| crystal | symmetry | system | functional | remark | maximum displacement of a host atom from its unrelaxed position [Å] |
|---|---|---|---|---|---|
| La2YGaN | P4/mmm, #123 | neutral Y self-interstitial, calculated in a cell of 30 atoms | DFT-r2SCAN | doubtful: the cell's symmetry or starting geometry may have kept it from a lower structure | 0.389 |
| NaO | Cmce | neutral F interstitial, 32-atom cell | DFT-r2SCAN | - | 0.348 |
| TlMnAsI6 | P312, #149 | neutral Mn self-interstitial, calculated in a cell of 27 atoms | DFT-r2SCAN | - | 1.704 |
| Ac4CoCl5 | C2/m, #12 | neutral Ac self-interstitial, calculated in a cell of 30 atoms | DFT-r2SCAN | doubtful | 0.677 |
| HfTi2SnS8 | P2/m, #10 | neutral O in an interstitial position, calculated in a cell of 24 atoms | r2SCAN+D3(BJ) | - | 0.920 |
| Ti4SiN2 | Cmcm, #63 | neutral N self-interstitial, calculated in a cell of 42 atoms | DFT-r2SCAN | - | 0.357 |
| Hf2Zr2Co2In5 | P2/m, #10 | neutral Zr self-interstitial, calculated in a cell of 33 atoms | DFT-r2SCAN | doubtful: a label or description may not fit the structure that was computed | 2.404 |
| CaLaPd5As2 | P4/mmm | neutral As interstitial, 36-atom cell | DFT-r2SCAN | - | 1.290 |